Computed values

[HSE] RbLiZnO2 [I-4m2]: calculated Eg^dir = 4.008 eV
[LAK] rhombohedral BiFeO3 [R3c]: calculated Eg^dir = 2.276 eV
[MS0] CsRbMg3SiAs4 [P2, No. 3], [010]–[100] shear strain: +4.5%: calculated Eg^dir = 1.629 eV
[GFN1-xTB (tight binding)] SiC [Imm2, No. 44], pressure: 8 GPa: calculated Eg^dir = 2.065 eV [lab value: SiC (cubic, F-43m) at ambient pressure: smallest direct gap 6.0 eV (300 K)]